Computed values

1. AuGaTe2 (P3m1): PET-OMat-S (machine-learned potential) formation energy -0.19 eV/atom